Simulation summary

formula; system; functional; shortest Pd–Rh interatomic distance involving the solute [Å]; Bader charge of the Pd solute [e]; volume of the Voronoi polyhedron around the Pd solute [Å³]
Pd at the Σ11 (113)[1-10] symmetric tilt grain boundary of fcc Rh; most stable site, one solute atom per 0.84 nm²; r²SCAN; 2.71; -0.10; 14.9